We ran optPBE-vdW on trigonal B4P3As(11-20) surface (P3m1, no. 156) (t_film = 4.8 Å) and found that its calculated min. direct gap is 0.531 eV.